optB88-vdW//rev-vdW-DF2 run on reaction Ti(N(CH3)2)2(Cp)* → Ti(N(CH3)2)(Cp)* + N(CH3)2* on Si/Ti-terminated C54-TiSi2(131) (axes a < b < c) (remark: this method puts whole depositions too far uphill) finished: reaction energy (each species adsorbed separately) = -0.52 eV
r2SCAN+rVV10 run on glassy SiO2 of low density, reaction Si-O + H2 → Si-H + H-O of one molecule with one Si-O bond, one bond chosen as representative, 1.61 Å long, coordination 4 O at the attacked Si and 2 Si at the leaving O, angle at that O 146° (remark: this method missed its lab check on reaction energies; the glass is a bond-switching model; the attacked bond doesn't fully break) finished: reaction energy (from the free gas and the empty glass, negative if favourable) = 1.71 eV
RPBE//rev-vdW-DF2 run on the reaction BHF2* → BF2* + H* on Rh(100) (remark: not checked against measurements) finished: reaction energy (each species adsorbed separately) = -0.67 eV
rev-vdW-DF2 run on bond scission in CH3OH* to give CH3* and OH* on Mo(321) with a pre-existing CH2CHCH2 adlayer of density 2.7 nm⁻², lateral cell area: 1.11 nm² (remark: not checked against measurements) finished: reaction energy (each species adsorbed separately) = -2.05 eV
r2SCAN+rVV10//rev-vdW-DF2 run on loss of one H atom from adsorbed CH3CCHC to the surface, forming CH2CCHC* and H*, on Al-terminated Ni2Al3(10-11) (remark: not checked against measurements) finished: reaction energy (each species adsorbed separately) = 0.19 eV
RPBE//rev-vdW-DF2 run on IrF6* + Si* → IrF5* + SiF* step on the (100) surface of Ir (remark: this method puts whole depositions too far uphill) finished: reaction energy (each species adsorbed separately) = -3.10 eV
RPBE//rev-vdW-DF2 run on bond-breaking step CH3OH* → CH3* + OH* on Ru(10-15) with a pre-adsorbed (EtCp) layer of 1.8 nm⁻², lateral cell area: 1.69 nm² (remark: not checked against measurements) finished: reaction energy (each species adsorbed separately) = -1.18 eV
rev-vdW-DF2//r2SCAN+rVV10 run on hydroxylated α-Al2O3(0001) surface (15.3 bridging OH nm⁻²), reaction O-H* + O-SiH(NMe2)2* → (O)2SiH(NMe2)* + HNMe2 (later ligand exchange; following O-H* + SiH(NMe2)3 → O-SiH(NMe2)2* + HNMe2; the grafted Si is bonded to one O of the surface), lateral cell area of 1.37 nm² (remark: not checked against measurements; other bonds change too; the by-product is still bonded) finished: reaction energy (to the adsorbed products, before desorption) = 0.21 eV, desorption energy of the gaseous product = 0.40 eV
r2SCAN+rVV10 run on H/Ge(110) surface, H-covered everywhere but the reaction site, reaction Ga(CH3)2* + H* → GaCH3* + CH4(g) (elimination from an adsorbed fragment; the group's CH3 leaves with the other site's H) at two bonded surface atoms (Ge-Ga(CH3)2 and Ge-H), lateral cell area of 1.36 nm² (remark: not checked against measurements) finished: reaction energy (to the separated products) = 0.62 eV, reaction energy (to the adsorbed products, before desorption) = 0.47 eV, desorption energy of the gaseous product = 0.15 eV
rev-vdW-DF2//r2SCAN+rVV10 run on Cl-terminated Si0.5Ge0.5(100)-(2×1) with one Cl per dimer atom, etch step (*Ge)2SiCl2 → the surface without it + SiCl2(g) (SiCl2 leaving; once the site has reacted with 1 HCl), at the Si that starts bonded to Cl at 2.05, Cl at 2.07, Ge at 2.40 and Ge at 2.41 Å, whose 2.41 Å bond breaks, whose 2.40 Å bond breaks, 1.22 nm² cell (remark: r2SCAN+rVV10 missed its lab check on desorption; includes the strain of a crowded layer; one random arrangement of the alloy) finished: reaction energy (to the separated products) = 1.92 eV, desorption energy of the gaseous product = 0.76 eV
RPBE//rev-vdW-DF2 run on reaction Al(CH3)3* → Al(CH3)2* + CH3* on Al-terminated RuAl(100) precovered with 2.5 (EtCp) per nm², lateral cell area: 1.61 nm² (remark: this method puts whole depositions too far uphill; the layer rearranges into a higher form than its reference, and a lower one may exist; an adsorbed state may be short-lived; the search may have missed a lower arrangement of the layer) finished: reaction energy (each species adsorbed separately) = 1.80 eV
ωB97M-V//r2SCAN+rVV10 run on β-phase Si3N4(0001) with mixed surface termination, 6.0 NH2 plus 6.0 NH per nm², etch step (*N)2(*NH)SiF + HCl(g) → (*N)(*NH)SiClF + *NH (HCl breaking the Si-N back bond (to *N)), A = 1.50 nm² per surface cell (remark: not checked against measurements) finished: reaction energy (from the separated reactants to the product) = 1.32 eV, reaction energy (from the separated reactants to the product, at the best site found) = 0.57 eV
optB88-vdW//rev-vdW-DF2 run on the reaction Sc(N(CH3)2)3* → Sc(N(CH3)2)2* + N(CH3)2* on Sc/Si-terminated ScSi(010) (axes c < a < b) (remark: this method puts whole depositions too far uphill) finished: reaction energy (each species adsorbed separately) = 0.81 eV
optB88-vdW//rev-vdW-DF2 run on elementary step SiH3Cl* → SiH3* + Cl* on the Si-terminated (110) surface of Mo3Si at a preadsorbed Si coverage of 8.9 nm⁻², lateral cell area: 1.35 nm² (remark: not checked against measurements) finished: reaction energy (each species adsorbed separately) = -0.78 eV
rev-vdW-DF2 run on the reaction SiHN(CH3)2* → N(CH3)2* + SiH* on Si/Ti-terminated Ti5Si3(0001) (remark: not checked against measurements; the program warned about an electronic state) finished: reaction energy (each species adsorbed separately) = -0.05 eV
optB88-vdW//rev-vdW-DF2 run on Al(CH3)3* → Al(CH3)2* + CH3* on CO-precovered (6.6 nm⁻²) Al/Co-terminated CoAl(110), lateral cell area: 0.91 nm² (remark: this method puts whole depositions too far uphill; an adsorbed state may be short-lived) finished: reaction energy (each species adsorbed separately) = -0.92 eV
r2SCAN+rVV10 run on Si(100)-(2×1):H with one H per dimer atom, etch step (*Si)SiI3 → *SiI + SiI2(g) (SiI2 leaving; once the site has reacted with 2 HI), 1.18 nm² slab model (remark: this method missed its lab check on desorption; may include the relief of strain in an etched pit) finished: reaction energy (to the separated products) = 1.52 eV, desorption energy of the gaseous product = 0.65 eV
optB88-vdW//rev-vdW-DF2 run on Zr(CH3CH(CH2)CH3)F3* -> ZrF3* + CH3CH(CH2)CH3* on D023-ZrAl3(110), Al terminated (remark: this method puts whole depositions too far uphill) finished: reaction energy (each species adsorbed separately) = 0.51 eV
r2SCAN+rVV10//rev-vdW-DF2 run on reaction Al(N(CH3)2)2(Cp)* → Al(N(CH3)2)2* + (Cp)* on Al/Cu-terminated θ-CuAl2(101) (remark: this method puts whole depositions too far uphill; the surface itself rearranges) finished: reaction energy (each species adsorbed separately) = -0.01 eV
RPBE//rev-vdW-DF2 run on the reaction Hf(N(CH3)2)3(NH3)* → Hf(N(CH3)2)2(NH3)* + N(CH3)2* on Hf/N-terminated HfN(100) (remark: this method puts whole depositions too far uphill) finished: reaction energy (each species adsorbed separately) = -0.86 eV
rev-vdW-DF2 run on dissociation CH2CO* → CH2* + CO* on the Si-terminated RhSi(011) surface (MnP structure, axis setting b < a < c) precovered with 15.2 Si atoms per nm², lateral cell area: 1.58 nm² (remark: not checked against measurements; an adsorbed state may be short-lived; the surface itself rearranges) finished: reaction energy (each species adsorbed separately) = 0.18 eV
r2SCAN+rVV10//rev-vdW-DF2 run on dissociation of adsorbed Si2H6 into 2 SiH3* on Si-terminated tetragonal MoSi2(112) precovered with 5.6 I atoms nm⁻², lateral cell area: 1.24 nm² (remark: not checked against measurements; the surface itself rearranges; the search may have missed a lower arrangement of the layer) finished: reaction energy (each species adsorbed separately) = -0.03 eV
RPBE//rev-vdW-DF2 run on the reaction Ni(CH2CHCH2)* → Ni* + CH2CHCH2* on Si-terminated NiSi2(111) precovered with 15.6 Ni per nm², 1.15 nm² cell (remark: this method puts whole depositions too far uphill) finished: reaction energy (each species adsorbed separately) = 0.74 eV
optB88-vdW//rev-vdW-DF2 run on Mo(NH2)(PF3)* dissociation to Mo(NH2)* + PF3* on β-Mo2N(001) (Mo/N termination) (remark: this method puts whole depositions too far uphill) finished: reaction energy (each species adsorbed separately) = 0.38 eV
rev-vdW-DF2 on r2SCAN+rVV10 geometries run on phosphorus-doped oxide (PSG) with 1 P per 8 Si (Si32P4O74 cell), reaction P-O + H2S → P-SH + H-O of one molecule with one P-O bond, one 1.59 Å target bond screened for a low TS and a low product, attacked P coordinated by 4 O, leaving O coordinated by 1 P and 1 Si at 136° to the bond (remark: the same calculation in r2SCAN+rVV10 missed its lab check on reaction energies; the glass is a bond-switching model) finished: reaction energy (from the free gas and the empty glass, negative if favourable) = -0.18 eV
PBE0-D3(BJ) on r2SCAN+rVV10 geometries run on amorphous phase of InGaZnO4, reaction In-O + H2S → In-SH + H-O of one molecule with one In-O bond, avg. over 3 typical bond sites (remark: the same calculation in r2SCAN+rVV10 missed its lab check on reaction energies; a learned potential made the glass; the search is unsure in glasses with a metal; many such bonds gave no path; at some sites the attacked bond doesn't fully break) finished: reaction energy (from the free gas and the empty glass, negative if favourable) = 1.88 eV
RPBE//rev-vdW-DF2 run on CF2C(O)CC(CF3)O* dissociating to CF2C(O)CC(CF2)O* + F* on Al/Cu-terminated η2-CuAl(001) (b < c < a) (remark: not checked against measurements) finished: reaction energy (each species adsorbed separately) = -1.22 eV
r2SCAN+rVV10//rev-vdW-DF2 run on loss of one Cl atom from adsorbed AlHCl to the surface, forming AlH* and Cl*, on Al-terminated NiAl(100) (remark: this method puts whole depositions too far uphill) finished: reaction energy (each species adsorbed separately) = -0.30 eV
optB88-vdW//rev-vdW-DF2 run on the reaction Si2H6* → 2 SiH3* on Si-terminated CoSi2(111) precovered with 1.3 iPr-amd per nm², 1.49 nm² cell, iPr-amd: N,N'-diisopropylacetamidinate (remark: not checked against measurements) finished: reaction energy (each species adsorbed separately) = -0.94 eV
rev-vdW-DF2 run on the reaction CH2C(O)CHCO* → CH2C(CH)O* + CO* on Pt(111) (remark: not checked against measurements) finished: reaction energy (each species adsorbed separately) = -0.48 eV
optB88-vdW//rev-vdW-DF2 run on reaction W((CH3)3CN)2(N(CH3)2)2* → W((CH3)3CN)(N(CH3)2)2* + (CH3)3CN* on Si-terminated tetragonal WSi2(112) (remark: this method puts whole depositions too far uphill) finished: reaction energy (each species adsorbed separately) = -1.02 eV
HSE06-D3(BJ)//r2SCAN+rVV10 run on hydroxylated rutile SnO2(110) at terminal and bridging OH coverages of 4.7 and 4.7 per nm², reaction O-SnMe3* + H2O → O-SnMe2(OH)* + CH4 (co-reactant's ligand exchange; following O-H* + SnMe4 → O-SnMe3* + CH4; the grafted Sn is bonded to one O of the surface), lateral cell area of 1.29 nm² (remark: not checked against measurements; other bonds change too; sensitive to the slab's thickness) finished: reaction energy (from the separated reactants to the separated products) = -0.86 eV, reaction energy (from the separated reactants to the adsorbed products, before desorption) = -1.09 eV, desorption energy of the gaseous product = 0.23 eV